Simulation summary

Task: estimate the PBE0-D3(BJ) result for the gas-phase reaction TaCl4(O2CH) → TaCl4 + O2CH.
Answer: Ta-O internuclear distance to the outgoing ligand in the undissociated reactant 2.166 Å, total Mayer-Wiberg bond order to the leaving ligand 0.85, total Bader charge of the departing ligand in the reactant complex -0.64 e and ΔE_elec for dissociation into unrelaxed fragments 483 kJ/mol

Q: What does PBE0-D3(BJ) give for the gas-phase reaction TaCl4(OtBu) → TaCl4 + OtBu?
A: The Ta-O internuclear distance to the outgoing ligand in the undissociated reactant is 1.794 Å, the total Mayer-Wiberg bond order to the leaving ligand is 1.28, the relaxed force constant of the cleaved bond, before cleavage is 541 N/m, the total Bader charge of the departing ligand in the reactant complex is -0.41 e and the ΔE_elec for dissociation into unrelaxed fragments is 519 kJ/mol.